| compound | symmetry | case | method | remark | result |
|---|---|---|---|---|---|
| RhBi2 | P-1, no. 2 | r2SCAN-optimized geometry with lattice parameters a < b < c | HSE06 + Boltzmann transport with a constant relaxation time | the same calculation in r2SCAN missed its lab check on Hall coefficients for a constant mean free path; without dispersion, so weakly bound layers or chains may lie too far apart; a component's sign depends on the scattering that is assumed | ordinary ⟨RH⟩ (295 K, B → 0, orientation average) 18.6 ×10⁻¹⁰ m³/C |
| SrPtGe3 | I4mm | r2SCAN structure | LAK + Boltzmann transport with a constant relaxation time | the same calculation in r2SCAN missed its lab check on Hall coefficients for a constant mean free path | ordinary low-field Hall coefficient RH for B ∥ a at 295 K (negative for electrons) 2.87 ×10⁻¹⁰ m³/C; ordinary weak-field Hall coefficient at 295 K with the field along the c axis (negative for electron-like carriers) 5.19 ×10⁻¹⁰ m³/C; ordinary ⟨RH⟩ (295 K, B → 0, orientation average) 3.64 ×10⁻¹⁰ m³/C |
| LiPt3B | P-62m, no. 189 | r²SCAN geometry | r2SCAN + Boltzmann transport with a constant relaxation time | this method missed its lab check on Hall coefficients for a constant mean free path; so anisotropic that a polycrystal's value can lie far from the mean | ordinary low-field Hall coefficient RH for B ∥ a at 295 K (negative for electrons) 1.42 ×10⁻¹⁰ m³/C; ordinary weak-field Hall coefficient at 295 K with the field along the c axis (negative for electron-like carriers) -3.06 ×10⁻¹⁰ m³/C; ordinary ⟨RH⟩ (295 K, B → 0, orientation average) -0.070 ×10⁻¹⁰ m³/C |
| Pt3Al | Pm-3m | r2SCAN structure | r2SCAN + SOC + Boltzmann transport with a constant mean free path | the same calculation in r2SCAN missed its lab check; the lattice has imaginary phonons at 295 K in one or more functionals | low-field ordinary Hall constant at 295 K (positive if hole-like) 2.17 ×10⁻¹⁰ m³/C |
| Zr5Pt3 | P63/mcm, no. 193 | r²SCAN geometry | LAK + Boltzmann transport with a constant relaxation time | the same calculation in r2SCAN missed its lab check on Hall coefficients for a constant mean free path; may not be converged; so anisotropic that a polycrystal's value can lie far from the mean | ordinary low-field Hall coefficient RH for B ∥ a at 295 K (negative for electrons) 0.830 ×10⁻¹⁰ m³/C; ordinary weak-field Hall coefficient at 295 K with the field along the c axis (negative for electron-like carriers) -1.53 ×10⁻¹⁰ m³/C; ordinary ⟨RH⟩ (295 K, B → 0, orientation average) 0.044 ×10⁻¹⁰ m³/C |
| Li2AuGe | F-43m, no. 216 | r²SCAN geometry | r2SCAN + SOC + Boltzmann transport with a constant relaxation time | the same calculation in r2SCAN missed its lab check on Hall coefficients for a constant mean free path | low-field ordinary Hall constant at 295 K (positive if hole-like) 1.99 ×10⁻¹⁰ m³/C |
| Li2AuSb | F-43m | r2SCAN structure | r2SCAN + SOC + Boltzmann transport with a constant relaxation time | the same calculation in r2SCAN missed its lab check on Hall coefficients for a constant mean free path; the lattice has imaginary phonons at 295 K in one or more functionals | low-field ordinary Hall constant at 295 K (positive if hole-like) -73.4 ×10⁻¹⁰ m³/C |
| Mg3In | R-3m, no. 166 | r²SCAN geometry | r2SCAN + SOC + Boltzmann transport with a constant relaxation time | the same calculation in r2SCAN missed its lab check on Hall coefficients for a constant mean free path | ordinary low-field Hall coefficient RH for B ∥ a at 295 K (negative for electrons) 0.856 ×10⁻¹⁰ m³/C; ordinary weak-field Hall coefficient at 295 K with the field along the c axis (negative for electron-like carriers) -1.32 ×10⁻¹⁰ m³/C; ordinary ⟨RH⟩ (295 K, B → 0, orientation average) 0.130 ×10⁻¹⁰ m³/C |
| hexagonal NiSb | - | r²SCAN geometry | r2SCAN + SOC + Boltzmann transport with a constant relaxation time | the same calculation in r2SCAN missed its lab check on Hall coefficients for a constant mean free path; the mean Hall coefficient's sign depends on the scattering that is assumed | ordinary low-field Hall coefficient RH for B ∥ a at 295 K (negative for electrons) 0.834 ×10⁻¹⁰ m³/C; ordinary weak-field Hall coefficient at 295 K with the field along the c axis (negative for electron-like carriers) -0.945 ×10⁻¹⁰ m³/C; ordinary ⟨RH⟩ (295 K, B → 0, orientation average) 0.241 ×10⁻¹⁰ m³/C |
| alpha-LiBi | - | r²SCAN geometry | HSE06 + Boltzmann transport with a constant relaxation time | the same calculation in r2SCAN missed its lab check on Hall coefficients for a constant mean free path; a component's sign depends on the scattering that is assumed; so anisotropic that a polycrystal's value can lie far from the mean | ordinary low-field Hall coefficient RH for B ∥ a at 295 K (negative for electrons) 0.709 ×10⁻¹⁰ m³/C; ordinary weak-field Hall coefficient at 295 K with the field along the c axis (negative for electron-like carriers) -0.344 ×10⁻¹⁰ m³/C; ordinary ⟨RH⟩ (295 K, B → 0, orientation average) 0.358 ×10⁻¹⁰ m³/C |
| La3Se4 | I-43d, no. 220 | r²SCAN geometry | LAK + Boltzmann transport with a constant relaxation time | the same calculation in r2SCAN missed its lab check on Hall coefficients for a constant mean free path; without dispersion, so weakly bound layers or chains may lie too far apart | low-field ordinary Hall constant at 295 K (positive if hole-like) -12.7 ×10⁻¹⁰ m³/C |
| Pd2Sn | Pnma, no. 62 | structure optimized with r2SCAN, axes chosen so that c > a > b | PBEsol + Boltzmann transport with a constant mean free path | the same calculation in r2SCAN missed its lab check; a component's sign depends on the scattering that is assumed | ordinary low-field Hall coefficient RH for B ∥ a at 295 K (negative for electrons) -0.812 ×10⁻¹⁰ m³/C; ordinary Hall coefficient R0 at 295 K in a weak field parallel to b (negative for electron-like carriers) -2.09 ×10⁻¹⁰ m³/C; ordinary weak-field Hall coefficient at 295 K with the field along the c axis (negative for electron-like carriers) -0.207 ×10⁻¹⁰ m³/C; ordinary ⟨RH⟩ (295 K, B → 0, orientation average) -1.04 ×10⁻¹⁰ m³/C |
| CaBe2Ge2 | P4/nmm, no. 129 | r²SCAN geometry | PBEsol + Boltzmann transport with a constant relaxation time | the same calculation in r2SCAN missed its lab check on Hall coefficients for a constant mean free path; so anisotropic that a polycrystal's value can lie far from the mean | ordinary low-field Hall coefficient RH for B ∥ a at 295 K (negative for electrons) 4.05 ×10⁻¹⁰ m³/C; ordinary weak-field Hall coefficient at 295 K with the field along the c axis (negative for electron-like carriers) 1.05 ×10⁻¹⁰ m³/C; ordinary ⟨RH⟩ (295 K, B → 0, orientation average) 3.06 ×10⁻¹⁰ m³/C |
| half-Heusler MgCuSn | - | r²SCAN geometry | r2SCAN + Boltzmann transport with a constant mean free path | this method missed its lab check | low-field ordinary Hall constant at 295 K (positive if hole-like) 1.93 ×10⁻¹⁰ m³/C |
| BaIrGe3 | I4mm, no. 107 | r²SCAN geometry | HSE06 + Boltzmann transport with a constant mean free path | the same calculation in r2SCAN missed its lab check; the mean Hall coefficient's sign depends on the scattering that is assumed | ordinary low-field Hall coefficient RH for B ∥ a at 295 K (negative for electrons) -0.459 ×10⁻¹⁰ m³/C; ordinary weak-field Hall coefficient at 295 K with the field along the c axis (negative for electron-like carriers) 1.90 ×10⁻¹⁰ m³/C; ordinary ⟨RH⟩ (295 K, B → 0, orientation average) 0.328 ×10⁻¹⁰ m³/C |
| ScNiGa2 | Cmcm, no. 63 | r2SCAN-relaxed structure, a < c < b | LAK + Boltzmann transport with a constant relaxation time | the same calculation in r2SCAN missed its lab check on Hall coefficients for a constant mean free path | ordinary low-field Hall coefficient RH for B ∥ a at 295 K (negative for electrons) 0.284 ×10⁻¹⁰ m³/C; ordinary Hall coefficient R0 at 295 K in a weak field parallel to b (negative for electron-like carriers) 4.86 ×10⁻¹⁰ m³/C; ordinary weak-field Hall coefficient at 295 K with the field along the c axis (negative for electron-like carriers) 3.42 ×10⁻¹⁰ m³/C; ordinary ⟨RH⟩ (295 K, B → 0, orientation average) 2.85 ×10⁻¹⁰ m³/C |